Calculated properties

| compound | space group | case | functional | remark | result |
|---|---|---|---|---|---|
| the reaction Ru(Me-amd)2(CO)2* + H* → Ru(Me-amd)(CO)2* + HMe-amd* on Ru(10-15) | - | HMe-amd: N,N'-dimethylacetamidine, Me-amd: N,N'-dimethylacetamidinate | harmonic transition-state theory on rev-vdW-DF2 | this method missed its lab check on barriers; a lower path, on which other bonds change too, may exist; only an estimate, as no saddle converged; further bonds break past the saddle | common logarithm of the rate constant of the forward reaction in s⁻¹ per site, at 200 °C and unit coverages 1.3; common logarithm of the rate constant of the forward reaction in s⁻¹ per site, at 300 °C and unit coverages 3.5; common logarithm of the rate constant of the forward reaction in s⁻¹ per site, at 400 °C and unit coverages 5.1; 300 °C reverse rate constant per site at unit coverages, log10(k/s⁻¹) -7.1 |
| Ni segregated to the Σ11 (113)[1-10] symmetric tilt GB in face-centred cubic Cu | - | GB solute coverage = 1.18 atoms nm⁻² | RPBE | the same calculation in r2SCAN missed its lab check; the solute's site lies off the boundary plane | segregation energy at the most favorable segregation site, referenced to the lowest-energy bulk Cu site (negative means segregation is favorable) 0.02 eV |
| (101) face of alpha-cristobalite SiO2 carrying 4.9 hydroxyls per square nanometre as single silanols | - | Zr atom (in C4H13N2OZr; bonded to 2 N and O, and to 2 O of the surface) of the adsorbed product of the step O-Zr(NMe2)3* + H2O → O-Zr(NMe2)2(OH)* + HNMe2 (earlier: Zr(NMe2)4 binds at O-H and loses NMe2 as HNMe2), θ = 0.61 nm⁻² | r²SCAN ΔSCF on r²SCAN+rVV10 geometries | not checked against measurements; the product may have lower forms; less sure for a transition metal in a compound | core-level Zr 3d5/2 binding-energy shift (relative to Zr bonded to 4 N in gaseous Zr(NMe2)4) 1.82 eV; initial-state part of the Zr 3d5/2 shift (relative to Zr bonded to 4 N in gaseous Zr(NMe2)4) 2.04 eV; final-state (screening) part of the Zr 3d5/2 shift (relative to Zr bonded to 4 N in gaseous Zr(NMe2)4) -0.22 eV |
| Cl-covered Si(001)-2×1, with one C atom just under the site | - | reaction SiH4(g) + Cl* → H* + SiH3Cl(g) (exchange with a surface group; the two bonds swap partners) at a surface Si atom, 2.36 nm² cell | r²SCAN+rVV10 | - | TS distance between the H and Si atoms that become bonded 1.62 angstrom; TS distance between the Si and Cl atoms that become bonded 2.43 angstrom; TS bond length of the H–Si bond that is cleaved 1.73 angstrom; TS bond length of the Si–Cl bond that is cleaved 2.42 angstrom; lower bound on the TS imaginary frequency 268 1/cm |
| amorphous Ga-Zn oxide (Ga:Zn = 5:1) | - | Ga atom (bonded to 5 O at 1.88 to 1.97 Å), defect-free, quenched sample 1 | HSE06 on r²SCAN geometries | such values missed their lab check; a learned potential made the glass | quadrupole interaction constant C_Q of the ⁷¹Ga nucleus 11.7 MHz |
| normal Zr-O bond near the interface of a-ZrO2 on a-SiO2 | - | 2.1 Å into the amorphous ZrO2 from interface 1, total charge 0, reaction: Zr-O + H2O → Zr-OH + H-O | HISS | one path at one site in one model; the bonds that change differ from those named; an end point may not be fully relaxed; may include a change elsewhere in the stack; the path dips below its end; not checked against measurements | EFS − EIS 1.55 eV |
| zinc-blende AlAs | F-43m | Ge on As's site, charge -1, no free-carrier scattering, 1e20 defects/cm³ | r²SCAN + T-matrix and Boltzmann transport | this method missed its lab check on dopants that give free carriers; the defect's scattering is probably a little low; the change in the bonds probably reaches beyond the atoms calculated | average rate of phonon scattering by defects at 0.5 THz from bond-stiffness changes alone 0.0014 ns⁻¹; average rate of phonon scattering by defects at 1 THz from bond-stiffness changes alone 0.025 ns⁻¹; average rate of phonon scattering by defects at 1.5 THz from bond-stiffness changes alone 0.14 ns⁻¹; average rate of phonon scattering by defects at 2 THz from bond-stiffness changes alone 0.70 ns⁻¹; average rate of phonon scattering by defects at 3 THz from bond-stiffness changes alone 17 ns⁻¹; average rate of phonon scattering by defects at 4 THz from bond-stiffness changes alone 13 ns⁻¹ |
| amorphous Al2O3 on amorphous In3GaZn2O8 | - | In atom (bonded to 6 O at 2.07 to 2.46 Å; 6.8 Å into the amorphous In3GaZn2O8 from the interface) in a stack | HSE06 ΔSCF | atoms' shifts narrowly missed their lab check; one small model of the interface | In 3d chemical shift from the average binding energy in the bulk-like region of the amorphous In3GaZn2O8 -0.01 eV |